Computed values

With r2SCAN with HSE06 band edges + a hydrogenic model with r2SCAN's band mass, we obtain for interstitial Al in MgZn3Se4 in P-43m (an ordered alloy, in the growth that favours it most, with chemical potentials relative to the elements of -0.07 eV for Al) (remark: a lower state may be missing; not checked against measurements) an E_f(q = 0, EF = E_VBM) of 3.49 eV.
With HSE06, we obtain for Mn at the Ga position in luzonite Ga0.75Al0.25As in P-43m (ordered compound, μi set to the pure elements) (remark: not converged with the cell's size; a hybrid suits this metal reservoir poorly; not checked against measurements) an E_f(q = 0, EF = E_VBM) of 0.81 eV.
With r2SCAN+rVV10 with HSE06 band edges, we obtain for S on Se's site in orthorhombic Sb2Se3 in Pnma (on the 4c site with 3 Sb neighbours at a mean 2.76 Å, in the growth that favours it most, with chemical potentials relative to the elements of -0.53 eV for S and -0.48 eV for Se) (remark: not checked against measurements) an E_f(q = +2, EF = E_VBM) of -0.01 eV, an E_f(q = 0, EF = E_VBM) of 0.04 eV and an energy of defect formation with the Fermi level at the gap centre of 0.04 eV.
Calculations on Gd at the Nb position in ferroelectric lithium niobate (at the chemical-potential limit giving the lowest formation energy, Δμ(Gd) = -8.47 eV, Δμ(Nb) = -7.72 eV (elemental references)) with r2SCAN with HSE06 band edges (remark: the guest's 4f shell is frozen; not checked against measurements) yield an E_f(q = +4, EF = E_VBM) of -0.34 eV, an E_f(q = +3, EF = E_VBM) of 0.87 eV, an E_f(q = +2, EF = E_VBM) of 2.05 eV, an E_f(q = +1, EF = E_VBM) of 3.66 eV, an E_f(q = 0, EF = E_VBM) of 5.24 eV and an E_f(q = -2, EF = E_VBM) of 7.39 eV.
Calculations on vanadium at the Ge position in triclinic ordered GeSe0.75S0.25 in P-1 (ordered alloy, site 2i, 1 × S + 2 × Se at ⟨d⟩ = 2.53 Å, defect-favouring growth conditions, Δμ(V) = -2.26 eV and Δμ(Ge) = 0 eV vs. the elements) with r2SCAN+rVV10 with HSE06 band edges (remark: the defect may not keep this charge in a larger cell; not checked against measurements) yield an E_f(q = -1, EF = E_VBM) of 2.95 eV.
Calculations on C at the Mg position in cubic ordered Mg0.125Zn0.875Se in F-43m (ordered phase of the alloy, optimal growth conditions for incorporation, chemical potentials of 0 eV (C) and -2.91 eV (Mg) relative to their elemental references) with r2SCAN with HSE06 band edges (remark: not checked against measurements) yield an E_f(q = +2, EF = E_VBM) of 2.69 eV, an E_f(q = +1, EF = E_VBM) of 3.54 eV, an E_f(q = 0, EF = E_VBM) of 4.91 eV and an energy of defect formation with the Fermi level at the gap centre of 4.79 eV.
Calculations on K on Si's site in Si2CN4 in Aea2 (with the pure elements as reservoirs) with HSE06 (remark: not checked against measurements) yield an E_f(q = -3, EF = E_VBM) of 15.20 eV.
Calculations on Pt on As's site in monoclinic As2Se3 in P21/c (on the 4e site with 3 Se neighbours at a mean 2.42 Å, with the pure elements as reservoirs) with HSE06 (remark: a hybrid suits this metal reservoir poorly; not checked against measurements) yield an E_f(q = -3, EF = E_VBM) of 5.29 eV.
With r2SCAN with HSE06 band edges, we obtain for Ru at an interstitial site in cubic ordered Ga0.25Al0.75P in P-43m (ordered alloy, under the most favorable growth conditions for the defect, Δμ_Ru = -0.7 eV relative to the elemental phase) (remark: a lower state may be missing; an unsure finite-size correction; not checked against measurements) an E_f(q = +3, EF = E_VBM) of 1.83 eV.
Calculations on P at the Si position in beta-silicon nitride in P6_3/m (at the chemical-potential limit giving the lowest formation energy, Δμ(P) = 0 eV, Δμ(Si) = -1.6 eV (elemental references)) with r2SCAN with HSE06 band edges (remark: an unsure finite-size correction; not checked against measurements) yield an E_f(q = -4, EF = E_VBM) of 23.01 eV and an E_f(q = -5, EF = E_VBM) of 28.37 eV.
With r2SCAN with HSE06 band edges, we obtain for Co at an interstitial site in tetragonal ordered In0.5Al0.5P in P-4m2 (dopant-favourable growth limit, μ_Co − μ_Co(elemental) = -0.33 eV) (remark: a lower state may be missing; the defect may not keep this charge in a larger cell; an unsure finite-size correction; not checked against measurements) an E_f(q = +3, EF = E_VBM) of 1.43 eV.
With r2SCAN+rVV10 with HSE06 band edges, we obtain for Ar at an interstitial site in molybdite (molybdenum trioxide) (dopant-favourable growth limit, μ_Ar − μ_Ar(elemental) = 0 eV) (remark: a lower state may be missing; not converged with the cell's size; not checked against measurements) an E_f(q = +2, EF = E_VBM) of 0.48 eV, an E_f(q = +1, EF = E_VBM) of 2.34 eV, an E_f(q = 0, EF = E_VBM) of 3.45 eV and an energy of defect formation with the Fermi level at the gap centre of 3.45 eV.
Calculations on Ca at the Zr position in tetragonal zirconia (at the chemical-potential limit giving the lowest formation energy, Δμ(Ca) = -5.7 eV, Δμ(Zr) = -8.96 eV (elemental references)) with r2SCAN with HSE06 band edges (remark: not checked against measurements) yield an E_f(q = 0, EF = E_VBM) of 2.68 eV.
Calculations on Ca at the Si position in zircon-type ZrSiO4 (at the chemical-potential limit giving the lowest formation energy, Δμ(Ca) = -5.95 eV, Δμ(Si) = -7.11 eV (elemental references)) with r2SCAN with HSE06 band edges (remark: not converged with the cell's size; not checked against measurements) yield an E_f(q = +3, EF = E_VBM) of 2.85 eV, an E_f(q = +2, EF = E_VBM) of 3.70 eV, an E_f(q = +1, EF = E_VBM) of 4.72 eV, an E_f(q = -2, EF = E_VBM) of 10.70 eV and an energy of defect formation with the Fermi level at the gap centre of 4.25 eV.
With r2SCAN with HSE06 band edges, we obtain for Pt at an interstitial site in c-boron arsenide (dopant-favourable growth limit, μ_Pt − μ_Pt(elemental) = -1.77 eV) (remark: a lower state may be missing; not checked against measurements) an E_f(q = +2, EF = E_VBM) of 6.89 eV, an E_f(q = +1, EF = E_VBM) of 6.90 eV, an E_f(q = 0, EF = E_VBM) of 7.25 eV and an energy of defect formation with the Fermi level at the gap centre of 7.25 eV.
With r2SCAN+rVV10 with HSE06 band edges, we obtain for Re at the Ge position in triclinic ordered GeSe0.25S0.75 in P-1 (an ordered alloy, on the 2i site with 2 S + 1 Se neighbours at a mean 2.48 Å, with chemical potentials relative to the elements of 0 eV for Re and 0 eV for Ge) (remark: not checked against measurements) an E_f(q = +2, EF = E_VBM) of 1.55 eV, an E_f(q = +1, EF = E_VBM) of 1.51 eV, an E_f(q = 0, EF = E_VBM) of 1.79 eV, an E_f(q = -1, EF = E_VBM) of 2.39 eV and an energy of defect formation with the Fermi level at the gap centre of 1.58 eV.
Calculations on Ru at the Mg position in magnesium aluminate spinel (Δμi = 0 for all elements, relative to the elemental phases) with HSE06 (remark: a hybrid suits this metal reservoir poorly; not checked against measurements) yield an E_f(q = -1, EF = E_VBM) of 12.23 eV.
Calculations on Si at an interstitial site in rhombohedral bismuth telluride in R-3m (dopant-favourable growth limit, μ_Si − μ_Si(elemental) = 0 eV) with r2SCAN+rVV10 with HSE06 band edges + a hydrogenic model with r2SCAN's band mass (remark: a lower state may be missing; not checked against measurements) yield an E_f(q = +1, EF = E_VBM) of 1.37 eV and an E_f(q = 0, EF = E_VBM) of 2.21 eV.
With HSE06, we obtain for Rh at the Zr position in ordered Hf0.5Zr0.5O2 in P2_1 (ordered compound, μi set to the pure elements) (remark: a hybrid suits this metal reservoir poorly; not checked against measurements) an E_f(q = -2, EF = E_VBM) of 15.30 eV and an E_f(q = -3, EF = E_VBM) of 19.46 eV.
With r2SCAN with HSE06 band edges, we obtain for I at the Sb position in cubic ordered AlSb0.125As0.875 in F-43m (ordered phase of the alloy, optimal growth conditions for incorporation, chemical potentials of -1.06 eV (I) and -0.54 eV (Sb) relative to their elemental references) (remark: not checked against measurements) an E_f(q = +2, EF = E_VBM) of -0.23 eV, an E_f(q = +1, EF = E_VBM) of 1.21 eV, an E_f(q = 0, EF = E_VBM) of 2.50 eV and an energy of defect formation with the Fermi level at the gap centre of 1.42 eV.
With r2SCAN with HSE06 band edges, we obtain for Ag at the Y position in rhombohedral yttrium oxyfluoride in R-3m (at the chemical-potential limit giving the lowest formation energy, Δμ(Ag) = 0 eV, Δμ(Y) = -8.27 eV (elemental references)) (remark: a lower state may be missing; not checked against measurements) an E_f(q = -3, EF = E_VBM) of 14.58 eV.
With r2SCAN with HSE06 band edges, we obtain for P on F's site in CaF2 in Fm-3m (in the growth that favours it most, with chemical potentials relative to the elements of -0.14 eV for P and -5.08 eV for F) (remark: not checked against measurements) an E_f(q = +2, EF = E_VBM) of -4.19 eV and an E_f(q = +1, EF = E_VBM) of 0.47 eV.
Calculations on Co at an interstitial site in A-type lanthanum oxide (dopant-favourable growth limit, μ_Co − μ_Co(elemental) = 0 eV) with r2SCAN with HSE06 band edges (remark: a lower state may be missing; not checked against measurements) yield an E_f(q = +3, EF = E_VBM) of -3.54 eV, an E_f(q = +2, EF = E_VBM) of -2.36 eV, an E_f(q = +1, EF = E_VBM) of -0.15 eV, an E_f(q = 0, EF = E_VBM) of 3.81 eV, an E_f(q = -1, EF = E_VBM) of 7.63 eV and an E_f(q = -2, EF = E_VBM) of 12.56 eV.
With r2SCAN with HSE06 band edges, we obtain for Bi at the Sc position in cubic scandium oxide (8a site, 6-fold coordinated by O, average neighbour distance 2.12 Å, at the chemical potentials giving the lowest formation energy, μ_Bi = -1.56 eV and μ_Sc = -8.01 eV referenced to the elements) (remark: not checked against measurements) an E_f(q = +2, EF = E_VBM) of -2.76 eV, an E_f(q = +1, EF = E_VBM) of -0.79 eV, an E_f(q = 0, EF = E_VBM) of 1.04 eV, an E_f(q = -1, EF = E_VBM) of 5.95 eV, an E_f(q = -2, EF = E_VBM) of 10.81 eV and an energy of defect formation with the Fermi level at the gap centre of 1.04 eV.
Calculations on N at the Se position in rhombohedral bismuth selenide (6c site, 3 Bi neighbors, mean distance 2.85 Å, chemical potentials giving the lowest formation energy: Δμ(N) = -1.03 eV, Δμ(Se) = -0.73 eV (elemental references)) with r2SCAN+rVV10 with HSE06 band edges + a hydrogenic model with r2SCAN's band mass (remark: not checked against measurements) yield an E_f(q = 0, EF = E_VBM) of 3.56 eV.
Calculations on Mo at an interstitial site in orthorhombic ordered Mg0.5Zn0.5O in Pmc2_1 (ordered alloy, under the most favorable growth conditions for the defect, Δμ_Mo = -0.15 eV relative to the elemental phase) with r2SCAN with HSE06 band edges (remark: a lower state may be missing; the guest may have taken a host atom's site; the host itself is unstable; the chemical potentials are unsure; an unsure finite-size correction; not checked against measurements) yield an E_f(q = +4, EF = E_VBM) of -3.83 eV.
With r2SCAN with HSE06 band edges, we obtain for As at an interstitial site in orthorhombic lead zirconate (dopant-favourable growth limit, μ_As − μ_As(elemental) = -0.07 eV) (remark: a lower state may be missing; not checked against measurements) an E_f(q = +4, EF = E_VBM) of -4.01 eV, an E_f(q = +3, EF = E_VBM) of -2.73 eV, an E_f(q = +2, EF = E_VBM) of -0.56 eV, an E_f(q = +1, EF = E_VBM) of 1.79 eV, an E_f(q = 0, EF = E_VBM) of 4.14 eV and an E_f(q = -1, EF = E_VBM) of 6.43 eV.
With r2SCAN with HSE06 band edges, we obtain for Li on Zn's site in zinc-blende ZnS in F-43m (in the growth that favours it most, with chemical potentials relative to the elements of -2.27 eV for Li and -1.97 eV for Zn) (remark: not checked against measurements) an E_f(q = +1, EF = E_VBM) of 1.35 eV, an E_f(q = 0, EF = E_VBM) of 1.34 eV, an E_f(q = -1, EF = E_VBM) of 1.55 eV and an energy of defect formation with the Fermi level at the gap centre of -0.14 eV.
With HSE06, we obtain for In on Sb's site in BiSbTe3 in P2/m (an ordered alloy, with the pure elements as reservoirs) (remark: an unsure finite-size correction; a lower state may be missing; not checked against measurements) an E_f(q = -2, EF = E_VBM) of 0.60 eV.
With HSE06, we obtain for interstitial W in cristobalite-like GeSe2 in I-42d (with the pure elements as reservoirs) (remark: a lower state may be missing; a hybrid suits this metal reservoir poorly; not checked against measurements) an E_f(q = -1, EF = E_VBM) of 4.99 eV, an E_f(q = -2, EF = E_VBM) of 6.74 eV, an E_f(q = -3, EF = E_VBM) of 8.67 eV and an E_f(q = -4, EF = E_VBM) of 10.91 eV.
With r2SCAN+rVV10 with HSE06 band edges, we obtain for Bi at the Zn position in zinc-blende ZnTe (at the chemical-potential limit giving the lowest formation energy, Δμ(Bi) = 0 eV, Δμ(Zn) = -0.62 eV (elemental references)) (remark: not checked against measurements) an E_f(q = +1, EF = E_VBM) of 0.52 eV, an E_f(q = 0, EF = E_VBM) of 2.02 eV, an E_f(q = -1, EF = E_VBM) of 3.87 eV, an E_f(q = -2, EF = E_VBM) of 6.27 eV, an E_f(q = -3, EF = E_VBM) of 8.62 eV and an energy of defect formation with the Fermi level at the gap centre of 1.68 eV.
Calculations on interstitial Pt in ZnInGaO4 in R3m (in the growth that favours it most, with chemical potentials relative to the elements of 0 eV for Pt) with r2SCAN with HSE06 band edges (remark: a lower state may be missing; not checked against measurements) yield an E_f(q = +1, EF = E_VBM) of 2.30 eV and an E_f(q = 0, EF = E_VBM) of 4.21 eV.